Computed values

| Compound | Space group | Case | Functional | N(E) within ~0.2 eV of EF [states/eV per atom] |
|---|---|---|---|---|
| CdSnS2 | P4/mmm | in the CdPbS2 lattice | HSE | 0.119 |